DFT-LDA predicts that the (001) facet of tetragonal iron disilicide (FeSi<sub>2</sub>) (P4/mmm, #123) (thickness t = 15.3 Å) (remark: doubtful: it includes the strain energy of another functional's geometry) has a surface energy of 2.4 J/m².

r²SCAN predicts that the (10-10) facet of hexagonal YPt<sub>2</sub>Sn (P6<sub>3</sub>/mmc, #194) (thickness t = 7.8 Å) has a surface energy of 1.7 J/m².

GGA-PBEsol predicts that the (100) facet of monoclinic Fe<sub>2</sub>CoPdNi<sub>2</sub> (C2/m, #12) (thickness t = 3.8 Å) has a surface energy of 2.5 J/m².

DFT-LDA gives the (100) facet of orthorhombic Cd<sub>4</sub>HgS<sub>3</sub>Se<sub>2</sub> (Imm2, #44) (thickness t = 8.4 Å) (remark: doubtful: it includes the strain energy of another functional's geometry) a surface energy of 0.5 J/m².

HSE12s predicts that the (110) facet of tetragonal HfZr<sub>2</sub>Ag (P4/mmm, #123) (thickness t = 6.7 Å) (remark: doubtful: it includes the strain energy of another functional's geometry) has a surface energy of 1.8 J/m².

DFT-LDA gives the (010) facet of orthorhombic YRhGa (Pnma, #62) (thickness t = 6.4 Å) (remark: doubtful: it includes the strain energy of another functional's geometry) a surface energy of 1.7 J/m².

EAM (force field) gives the (001) facet of monoclinic Pt<sub>5</sub>Ag<sub>6</sub> (C2/m, #12) (thickness t = 13.3 Å) a surface energy of 1.4 J/m².

SCAN+rVV10 gives the (110) facet of tetragonal VCo<sub>4</sub>Al<sub>5</sub> (P4/mmm, #123) (thickness t = 7.9 Å) (remark: doubtful: it includes the strain energy of another functional's geometry) a surface energy of 2.7 J/m².

HSE predicts that the (010) facet of orthorhombic LaCo<sub>2</sub>Ga<sub>5</sub> (Immm, #71) (thickness t = 17.1 Å) (remark: doubtful: it includes the strain energy of another functional's geometry) has a surface energy of 1.3 J/m².

GGA-PBEsol predicts that the (311) facet of cubic Ag<sub>3</sub>Te (Pm-3m, #221) (thickness t = 7.7 Å) has a surface energy of 0.4 J/m².

DFT-LDA predicts that the (110) surface of Zr2FeIn (P4/mmm) (11.1 Å film) (remark: doubtful: it includes the strain energy of another functional's geometry) has a surface energy of 1.6 J/m².

GGA-PBEsol gives the (110) facet of tetragonal Ti<sub>2</sub>TaGe (P4/mmm, #123) (thickness t = 9.4 Å) a surface energy of 2.0 J/m².